Within DFT-r2SCAN, an O atom (bonded to 1 In and 2 Zn; 3.97 Å from the defect) at an O vacancy holding one H (charge -1; as H on metal; the missing O was bonded to 1 In and 2 Zn; nearest metals Zn at 1.8 Å, Zn at 2.0 Å, In at 2.2 Å, In at 3.2 Å and Zn at 3.3 Å) in amorphous In-Zn mixed oxide with a molar In-to-Zn ratio of 1:2 (remark: such values missed their lab check; a learned potential made the glass; it may ionize in a larger cell; metals trap two of the electrons, and in HSE06 such forms are almost never as stable as charge +1) is found to have a ¹⁷O quadrupole coupling constant (C_Q) of 4.26 MHz and an asymmetry parameter η of the electric field gradient tensor of 0.68.

Within DFT-r2SCAN, an O atom (bonded to 4 In; 3.09 Å from the defect) at interstitial H (charge +1; as a hydroxyl; nearest metals In at 2.4 Å, In at 2.7 Å, Zn at 2.8 Å, Ga at 2.8 Å and In at 2.9 Å) in amorphous InGaZnO4 (remark: not checked against measurements; a learned potential made the glass; without the cell's charged background, about 0.2 eV higher per unit of positive charge; with the core hole its sign may differ) is found to have an initial-state O 1s core-level shift (CLS) from the mean O binding energy in the defect-free film of -0.26 eV and a defect-induced initial-state shift in the O 1s binding energy of the same atom of 0.10 eV.

The etch step O2(g) → O (on 1 Ir) + O (on 3 Ir) (O2 breaking its O-O bond) on clean Ir(111) surface (1.02 nm² surface cell) was studied in r2SCAN+rVV10 (remark: not checked against measurements), where its adsorption energy of the reactant in the initial state, negative when bound equals -1.37 eV and its reaction energy from the separated reactants to the product equals -2.57 eV.

TeEt2 adsorbed on bare Cu(111) (not dissociated, surface concentration 1.14E14 cm-2) was studied in rev-vdW-DF2 (remark: the same calculation in r2SCAN+rVV10 missed its lab check), where its adsorption energy (negative if bound) equals -1.30 eV.

Within scalar-relativistic CCSD(T), an isolated pair of neutral Ca and In atoms (lowest electronic state found, head-on collision, by centre-of-mass energy) (remark: not checked against measurements) is found to have a classical turning point at 1 eV of 2.470 angstrom, a classical turning point at 3 eV of 2.153 angstrom, a classical turning point at 10 eV of 1.780 angstrom, a classical turning point at 30 eV of 1.448 angstrom, a classical turning point at 100 eV of 1.111 angstrom and a classical turning point at 300 eV of 0.837 angstrom.

Within B2GP-PLYP-D3(BJ)//ωB97X-D3(BJ), dissociative electron attachment to gas-phase MoO2Br2 yielding MoO2Br⁻ + Br (remark: not checked against measurements; a ground state's spin is unsure) is found to have a thermodynamic threshold energy at 0 K of 1.47 eV.

the second transition state in the aqueous cleavage of the Si-N bond of Si(NH2)3-NHSiF3 (a cluster model of silicon nitride) by acid hydrolysis with H3O⁺ (3 further explicit waters, etchant at 1 mol/L, associative path; at this point: 3 H transfers) was studied in B3LYP-D4/C-PCM, where its distance between the central Si and the leaving N equals 1.767 angstrom and its magnitude of the imaginary wavenumber equals 673 cm^-1.

Within detailed balance with unit sticking on optB88-vdW//rev-vdW-DF2, the CHCCHCO adsorbate on Ru(10-11) (remark: the same calculation in rev-vdW-DF2 missed its lab check on binding energies) is found to have a common logarithm of the desorption rate coefficient k_des in s⁻¹ at 200 °C of -32.2, a common logarithm of the desorption rate coefficient k_des in s⁻¹ at 300 °C of -23.1 and a common logarithm of the desorption rate coefficient k_des in s⁻¹ at 400 °C of -16.7.

An O atom (bonded to 3 Ga; 1.72 Å from the defect) at interstitial H (charge -1; as a hydroxyl; nearest metals Ga at 2.4 Å, Ga at 2.4 Å, Ga at 2.4 Å, Ga at 2.5 Å and Ga at 2.8 Å) in amorphous multicomponent oxide with In, Ga and Zn cations in a mole ratio of 1:4:1 was studied in DFT-r2SCAN (remark: such values missed their lab check; a learned potential made the glass; it may ionize in a larger cell; metals trap two of the electrons, and in HSE06 such forms are almost never as stable as charge +1), where its ¹⁷O quadrupole coupling constant (C_Q) equals 4.28 MHz and its asymmetry parameter η of the electric field gradient tensor equals 0.64.

MgO:Be (rock salt, 1 Be_Mg in 16 f.u.) ((111) film at +1% biaxial strain, space group Cm, pseudocubic axes a ≤ b ≤ c, single domain at 0 K and fixed strain) was studied in DFT (LDA) (remark: the same calculation in r2SCAN+rVV10 missed its lab check; r2SCAN+rVV10 misses the rise in permittivity seen in real (Be,Mg)O films), where its static relative permittivity ε_r (lowest principal value) equals 9.88, its principal static dielectric constant ε_2 (ε_1 ≤ ε_2 ≤ ε_3) equals 9.99 and its largest principal component of the total (electronic + ionic) static dielectric tensor equals 10.6.

Within scalar-relativistic r2SCAN, a pair of neutral C and Ga atoms in vacuum (lowest state found, positive when the dipole vector (− to +) points toward Ga) is found to have a net electric dipole at a pair distance of 1.5 Å of 0.88 D and a net electric dipole at a pair distance of 1.6 Å of 1.00 D.

Within transition-state theory on ωB97M-V//r2SCAN+rVV10, the reaction HfCl4 → HfCl3* + Cl* (opening one of the surface's Si-O bonds) on α-cristobalite SiO2(101) surface with 4.9 Si-H groups per nm² (1.63 nm² supercell, gas pressure 10 Pa) (remark: r2SCAN+rVV10 missed its lab check on sticking probabilities; with estimated vibrations) is found to have a log10 of the first-order rate constant for reaction of the adsorbed species, in s⁻¹, at 250 °C of -2.3.